Computed values

| Compound | Symmetry | System | Method | Result |
|---|---|---|---|---|
| RuNiAl₂ | P4/mmm, #123 | -1% (110) biaxial strain | DFT-PBE | density of states within about 0.2 eV of the Fermi level 0.344 states/eV per atom; mean Fermi velocity 5.386 10⁵ m/s |
| B1 LiCl | - | under 6 GPa | DFT-PBE | hole mass (harmonic mean over directions) 1.186 m_e |